{"formula": "CpH adsorbed on Al/Cu-terminated θ-CuAl2(101)", "xc": "rev-vdW-DF2", "ZPE change on adsorption [eV]": 0.02, "Bader charge on the adsorbate (net) [e]": -1.21, "adsorption-induced work function shift Δφ for a surface area of 1.41 nm² per adsorbate [eV]": -0.42, "largest harmonic frequency of the adsorbed species [cm⁻¹]": 3095}
{"formula": "pre-reactive complex of HN(CH3)2 and Ni(acac)2 on the gas-phase protolysis path eliminating acacH to give Ni(N(CH3)2)(acac)", "case": "triplet; Hacac: acetylacetone (enol), acac: acetylacetonate", "xc": "ωB97X-D3(BJ) (ωB97X-V for some structures)", "remark": "a ground state's spin is unsure", "entropy relative to the separated reactants at 298 K and 1 bar [J/(mol K)]": -183.1}
{"formula": "gas-phase reaction Zr(NH2)F3 + NH3 → Zr(NH2)2F2 + HF", "xc": "ωB97M-V//ωB97X-D3(BJ)", "remark": "this method missed its lab check on transition metals' reaction enthalpies", "ΔH of reaction at 298 K [kJ mol⁻¹]": 112.5, "ΔG_rxn (100 °C, 1 bar) [kJ mol⁻¹]": 115.1, "ΔG_rxn (200 °C, 1 bar) [kJ mol⁻¹]": 115.2, "ΔG_rxn (300 °C, 1 bar) [kJ mol⁻¹]": 115.0, "ΔG_rxn (400 °C, 1 bar) [kJ mol⁻¹]": 114.5}
{"formula": "gaseous SCl", "case": "name: sulfur monochloride", "xc": "G0W0@ωB97X-D3(BJ)//ωB97X-D3(BJ)", "remark": "not checked against measurements", "binding energy of occupied level 1, counted from the highest, with levels of like energy grouped [eV]": 9.7, "binding energy of occupied level 2, counted from the highest, with levels of like energy grouped [eV]": 10.1, "binding energy of occupied level 3, counted from the highest, with levels of like energy grouped [eV]": 11.0, "binding energy of occupied level 4, counted from the highest, with levels of like energy grouped [eV]": 13.2, "binding energy of occupied level 5, counted from the highest, with levels of like energy grouped [eV]": 13.8, "binding energy of occupied level 6, counted from the highest, with levels of like energy grouped [eV]": 14.3}
{"formula": "Sr,Nb co-doped antipolar orthorhombic Pbca HfO2 with 3.12% Sr and 6.25% Nb on the cation sites", "case": "zero external stress, random alloy modelled by one Hf29Nb2SrO64 SQS", "xc": "r²SCAN+rVV10", "mean Bader net atomic charge on niobium [e]": 2.88, "mean Bader net atomic charge on hafnium [e]": 2.73, "mean Bader net atomic charge on strontium [e]": 1.59, "mean Bader net atomic charge on oxygen [e]": -1.35}
{"formula": "single Ti atom on unsupported pristine trigonal-prismatic (1H) monolayer WSe2 at 2% equibiaxial tensile strain", "case": "at its adsorption site", "xc": "r²SCAN+rVV10", "remark": "this method missed its lab check", "out-of-plane distance from the center plane of the sheet [Å]": 3.16}
{"formula": "amorphous In-Zn oxide (In:Zn = 1:2)", "case": "Zn atom (bonded to 4 O; 3.51 Å from the defect) at interstitial H (charge -1; as H on metal; nearest metals Zn at 1.6 Å, Zn at 1.7 Å, In at 2.8 Å, Zn at 2.8 Å and Zn at 3.3 Å)", "xc": "HSE06 on r²SCAN geometries", "remark": "such values missed their lab check; a learned potential made the glass; usually not the lowest form at this charge", "⁶⁷Zn quadrupolar coupling constant C_Q [MHz]": 17.7}
{"formula": "Sb-for-Si substitutional defect at the coincidence heterointerface between C54 TiSi2(001) and two stacked graphene sheets", "case": "substituting for Si 1.5 Å from the interface plane, one solute atom per 0.59 nm², matched at 1:4 surface cells, rotated by 0.1°, graphene strained by -2.8% and -3.4%, with a the shortest axis and c the longest", "xc": "r²SCAN+rVV10", "remark": "not checked against measurements; an idealized interface, with no sites tried inside the graphene", "ΔE_seg from a substitutional site in bulk TiSi2 (negative = attractive) [eV]": -0.52}
{"formula": "silicon carbide", "sg": "F-43m, no. 216", "case": "N interstitial at the Si-core 90° Shockley partial dislocation, Burgers vector 1/6⟨112⟩, line along ⟨110⟩, glide plane (111), core structure: glide set, with the double-period reconstruction, one defect per 12.3 Å of line", "xc": "r2SCAN meta-GGA", "distance between N and its closest neighboring atom at the core, charge +1 [Å]": 1.50, "Löwdin atomic charge of N at the dislocation core (defect charge state +1) [e]": -0.72, "core-centre distance of the minimum-energy site, charge +1 [Å]": 1.2, "excess Voronoi volume of its most stable site in the clean dislocation core, for charge state +1 [%]": 4.6}
{"formula": "niobium metal", "sg": "Im-3m, no. 229", "case": "interstitial-interstitial H–N complex, supercell of 108 sites, d(H–N) = 2.17 Å, 3 host neighbors in common, CN(H–Nb) = 4, CN(N–Nb) = 6", "xc": "r2SCAN meta-GGA", "remark": "not checked against measurements; the interaction reaches far, so further shells and periodic images may matter", "binding energy (positive for attraction) [eV]": -0.445}
{"formula": "clean m-ZrO2(-111)", "case": "C atom (bonded to 2 H, C and Ga, and to Zr of the surface) of intact adsorbed GaEt3, surface coverage 0.75 nm⁻²", "xc": "PBEsol ΔSCF on r²SCAN+rVV10 geometries", "remark": "its lab check passed, but had no case like this", "C 1s binding energy (referenced to the vacuum level of the adsorbate-free surface, calibrated to one measured line) [eV]": 288.70}
{"formula": "Y at the Σ11 (332)[1-10] symmetric tilt grain boundary in bcc Mo", "case": "one solute atom per 0.93 nm²", "xc": "DFT (PBEsol)", "remark": "only its sign in r2SCAN was checked against measurements", "Rice-Wang ΔW_sep per solute, most favorable free-surface site on either side of the fracture (< 0 embrittling) [eV]": -1.98}
{"formula": "interstitial B at the coincidence interface of tetragonal MoSi2(110) with TiN(001)", "case": "1 solute per 1.06 nm², 6:12 surface unit cell match, twist angle 1.7°, TiN strain 2.7% and -3.8%", "xc": "DFT (PBEsol)", "remark": "not checked against measurements; an idealized interface, with no sites tried inside the TiN", "lowest segregation energy relative to an interstitial site in bulk MoSi2 (negative = favored) [eV]": -2.55}
{"formula": "amorphous In-Ga oxide (In:Ga = 1:2)", "case": "In atom (neighbours O at 2.08, 2.12, 2.12, 2.17 and 2.33 Å; nearest metal In at 3.18 Å; 2.23 Å from the defect) at an O vacancy with one H 3.7 Å away (charge 0; as H on metal; the missing O was bonded to 3 Ga; the metals nearest to the vacant site are Ga at 1.7 Å, In at 2.2 Å, In at 2.3 Å, In at 3.0 Å and Ga at 3.4 Å)", "xc": "r2SCAN meta-GGA", "remark": "a learned potential made the glass; this form is never the stable one in HSE06", "s-projected atomic spin population (PAW sphere) [electrons]": 0.012, "p-electron spin moment of the atom within its PAW sphere [electrons]": 0.012, "l = 2 spin population in the atom's PAW augmentation sphere [electrons]": 0.008}
{"formula": "surface reaction CH3C(CH2)CH3_ads → CH3C(CH)CH3_ads + H_ads on tetragonal MoSi2(110) terminated by both Mo and Si atoms", "xc": "RPBE//rev-vdW-DF2", "E_TS relative to the gas-phase reactant [eV]": 0.77}
{"formula": "polar orthorhombic ZrO2 (space group Pca2_1) with 6.25% of the cations replaced by Ge and 6.25% by Ti", "case": "σ = 0, one Zr28Ge2Ti2O64 SQS supercell, coherent polarization reversal with polar/spacer layer exchange", "xc": "r²SCAN+rVV10", "remark": "this method missed its lab check; the polar phase is strongly distorted; real films switch at far lower fields", "E_c,int from the path's maximum slope, forward direction [MV/cm]": 2.6, "homogeneous-switching coercive field from the path's steepest slope, backward [MV/cm]": 3.2}
{"formula": "the gas-phase ligand exchange IrCl3 + Al(C2H5)3 → Ir(C2H5)Cl2 + Al(C2H5)2Cl", "xc": "r²SCAN-D4//ωB97X-D3(BJ)", "remark": "not checked against measurements; a species has a lower, rearranged form; strong spin-orbit coupling is left out", "ΔH of reaction at 298 K [kJ mol⁻¹]": -188.6}
{"formula": "diamond-cubic germanium", "case": "Nb on a lattice site, charge state +1, off-site Nb (interstitial–vacancy-like), free-carrier scattering neglected, defect concentration 1×10²⁰ cm⁻³", "xc": "r²SCAN + T-matrix and Boltzmann transport", "remark": "this method missed its lab check on dopants that give free carriers; rough, as its electronic state depends on the k-points", "LTC at 300 K with the defect modelled solely by its mass difference ΔM [W m-1 K-1]": 58.6, "lattice thermal conductivity at 300 K with defect scattering from force-constant changes only [W m-1 K-1]": 29.4}
{"formula": "Cl transfer to the surface (SiH2Cl2* → SiH2Cl* + Cl*) on the Si-terminated (112) slab of tetragonal WSi2 with a preadsorbed W layer of 18.5 atoms nm⁻²", "case": "supercell area of 1.24 nm²", "xc": "rev-vdW-DF2", "remark": "this method missed its lab check on clean surfaces' barriers; the layer is metastable; only an estimate, as no saddle converged; further bonds break past the saddle", "E_TS relative to the gas-phase reactant [eV]": -3.80}
{"formula": "transition state of the gas-phase ligand exchange Ru(Me-amd)2(CO)2 + BCl3 → Ru(Me-amd)Cl(CO)2 + BCl2N(C(CH3)(NCH3))(CH3)", "case": "singlet path, step 2 of 2; Me-amd: N,N'-dimethylacetamidinate", "xc": "ωB97X-D3(BJ)", "imaginary frequency ν‡ (absolute value) [cm⁻¹]": 131, "net Hirshfeld charge on the first reactant moiety [e]": 0.33}
{"formula": "rutile germanium oxide", "case": "N-on-O substitution, total spin moment of 1 μB in the +2 charge state and 0 μB in the +1 charge state, with a metastable structure in the +2 charge state", "xc": "HISS", "remark": "one charge is never the lowest (negative U); the carrier changes its orbital on the way; such barriers missed their lab check, and real ones can be far lower", "ΔE_b for electron capture, q = +2 (classical, from potential energy curves along the configuration coordinate) [eV]": 0.42, "Marcus barrier for conduction-band electron capture by the +2 charge state [eV]": 0.30, "Marcus barrier height for hole trapping at the defect with charge +1 [eV]": 0.07}
{"formula": "BN", "sg": "F-43m", "case": "Sn migration by the vacancy mechanism, path: the lowest for long-range travel, on B's site, paired with a vacancy of B, charge -2", "xc": "r2SCAN meta-GGA", "remark": "not checked against measurements", "activation barrier for hopping [eV]": 4.16, "ΔV_m (> 0 if the migration barrier rises under compression) [Å3]": 1.3, "lowest slope of migration energy vs. tensile biaxial strain in the (001) plane among hop orientations [meV/%]": -160, "highest slope of migration energy vs. tensile biaxial strain in the (001) plane among hop orientations [meV/%]": 162, "min. dE_m/dε over orientations (uniaxial stress ∥ [110], tensile ε > 0) [meV/%]": -138, "upper limit over orientations of the slope of hopping barrier versus tensile strain, uniaxial loading along [110] [meV/%]": 120}
{"formula": "initially bare MgO(100), after adsorbing 8.5 HCl per nm²", "case": "removal of one surface atom as H2O(g), 1.41 nm² cell", "xc": "rev-vdW-DF2//r²SCAN+rVV10", "remark": "not checked against measurements; a rebuilt layer, which a real surface needn't reach; an upper bound", "energy cost of removal at the easiest site found, with any ligands abstracted from the surface [eV]": 2.59}
{"formula": "bare SnO2(110) in the rutile structure", "case": "ordered monolayer of the carboxylic acid C13H10O2 (R-COOH → RCOO* + H*, R = biphenyl-4-yl, H* on a surface anion), 3.11 molecules/nm², 2 per cell", "xc": "optB88-vdW on rev-vdW-DF2 geometries", "remark": "this kind of calculation missed its lab check; sensitive to the slab's thickness; such changes were mostly too negative", "change in work function after coating, taken as the vacuum-level step with band bending neglected [eV]": -2.12}